DFT results

monoclinic CrAgP2S6 (space group P2/c); r2SCAN+rVV10; upper limit of the phonon spectrum: 661 cm-1; first moment of the normalized phonon density of states: 263 cm-1; Debye temperature from the mean lattice vibrational frequency: 505 K; largest frequency gap in the phonon band structure: 71 cm-1; phonon zero-point energy EZP: 49.0 meV atom⁻¹; cv at 298 K: 0.511 J/g·K
Cu3ZnCr8Se16 (space group R3m); r2SCAN meta-GGA; upper limit of the phonon spectrum: 283 cm-1; first moment of the normalized phonon density of states: 171 cm-1; Debye temperature from the mean lattice vibrational frequency: 329 K; largest frequency gap in the phonon band structure: 0 cm-1; phonon zero-point energy EZP: 31.9 meV atom⁻¹; cv at 298 K: 0.339 J/g·K
tetragonal MoSnO4 (space group I41md); r2SCAN meta-GGA (remark: may be too low, without LO-TO splitting); upper limit of the phonon spectrum: 734 cm-1
monoclinic Sr2Ba3Si2N6 (space group C2/c); r2SCAN meta-GGA; upper limit of the phonon spectrum: 853 cm-1; highest Γ-point LO phonon wavenumber: 853 cm-1; first moment of the normalized phonon density of states: 329 cm-1; Debye temperature from the mean lattice vibrational frequency: 631 K; largest frequency gap in the phonon band structure: 52 cm-1; phonon zero-point energy EZP: 61.2 meV atom⁻¹
trigonal IrRhBaO6 (space group P312); r2SCAN meta-GGA (remark: may be too low, without LO-TO splitting); upper limit of the phonon spectrum: 694 cm-1
rock-salt PbTe (space group Fm-3m); r2SCAN+rVV10; upper limit of the phonon spectrum: 124 cm-1; highest Γ-point LO phonon wavenumber: 118 cm-1; first moment of the normalized phonon density of states: 69 cm-1; Debye temperature from the mean lattice vibrational frequency: 132 K; largest frequency gap in the phonon band structure: 0 cm-1; phonon zero-point energy EZP: 12.8 meV atom⁻¹ [experiment: zone-centre LO phonon 110 cm⁻¹, Debye temperature 129 K (from fit of thermal expansion V(T), neutron powder diffraction)]
tetragonal La4K5Si4O16F (space group I-4); r2SCAN meta-GGA; upper limit of the phonon spectrum: 986 cm-1; highest Γ-point LO phonon wavenumber: 982 cm-1; first moment of the normalized phonon density of states: 363 cm-1; Debye temperature from the mean lattice vibrational frequency: 697 K; largest frequency gap in the phonon band structure: 285 cm-1; phonon zero-point energy EZP: 67.6 meV atom⁻¹
SiSe (space group Imma); r2SCAN+rVV10 (remark: has imaginary modes; may be too low, without LO-TO splitting); upper limit of the phonon spectrum: 526 cm-1
tetragonal Zn4Li10O9 (space group P42/nmc); r2SCAN meta-GGA; upper limit of the phonon spectrum: 738 cm-1; highest Γ-point LO phonon wavenumber: 737 cm-1; first moment of the normalized phonon density of states: 393 cm-1; Debye temperature from the mean lattice vibrational frequency: 754 K; largest frequency gap in the phonon band structure: 0 cm-1; phonon zero-point energy EZP: 73.1 meV atom⁻¹
rhombohedral SnIr4Sc3 (space group R-3m); r2SCAN meta-GGA; upper limit of the phonon spectrum: 329 cm-1; first moment of the normalized phonon density of states: 165 cm-1; Debye temperature from the mean lattice vibrational frequency: 316 K; largest frequency gap in the phonon band structure: 42 cm-1; phonon zero-point energy EZP: 30.7 meV atom⁻¹; cv at 298 K: 0.183 J/g·K
hexagonal Mo2Tl3LiO8 (space group P63mc); r2SCAN meta-GGA; upper limit of the phonon spectrum: 979 cm-1; first moment of the normalized phonon density of states: 306 cm-1; Debye temperature from the mean lattice vibrational frequency: 588 K; largest frequency gap in the phonon band structure: 257 cm-1; phonon zero-point energy EZP: 57.0 meV atom⁻¹; cv at 298 K: 0.295 J/g·K
monoclinic Sn3Cs2Sb2S10 (space group P21/c); r2SCAN+rVV10; upper limit of the phonon spectrum: 372 cm-1; highest Γ-point LO phonon wavenumber: 372 cm-1; first moment of the normalized phonon density of states: 177 cm-1; Debye temperature from the mean lattice vibrational frequency: 340 K; largest frequency gap in the phonon band structure: 13 cm-1; phonon zero-point energy EZP: 32.9 meV atom⁻¹
L12 MnNi3 (space group Pm-3m); r2SCAN meta-GGA; upper limit of the phonon spectrum: 310 cm-1; first moment of the normalized phonon density of states: 213 cm-1; Debye temperature from the mean lattice vibrational frequency: 409 K; largest frequency gap in the phonon band structure: 0 cm-1; phonon zero-point energy EZP: 39.6 meV atom⁻¹; cv at 298 K: 0.394 J/g·K
orthorhombic ZnGdCsTe3 (space group Cmcm); r2SCAN+rVV10; upper limit of the phonon spectrum: 194 cm-1; highest Γ-point LO phonon wavenumber: 193 cm-1; first moment of the normalized phonon density of states: 95 cm-1; Debye temperature from the mean lattice vibrational frequency: 182 K; largest frequency gap in the phonon band structure: 0 cm-1; phonon zero-point energy EZP: 17.7 meV atom⁻¹
Ca3AsP (space group P21/c); r2SCAN+rVV10; upper limit of the phonon spectrum: 333 cm-1; highest Γ-point LO phonon wavenumber: 331 cm-1; first moment of the normalized phonon density of states: 173 cm-1; Debye temperature from the mean lattice vibrational frequency: 332 K; largest frequency gap in the phonon band structure: 0 cm-1; phonon zero-point energy EZP: 32.2 meV atom⁻¹
cubic MnCs2F6 (space group Fm-3m); r2SCAN+U; upper limit of the phonon spectrum: 656 cm-1; highest Γ-point LO phonon wavenumber: 654 cm-1; first moment of the normalized phonon density of states: 254 cm-1; Debye temperature from the mean lattice vibrational frequency: 486 K; largest frequency gap in the phonon band structure: 161 cm-1; phonon zero-point energy EZP: 47.2 meV atom⁻¹